First-principles data

Task: estimate the MACE-MPA-0 (machine-learned potential) result for CdHg3SeTe3 (Pmm2).
Answer: volume per atom 35 Å^3/atom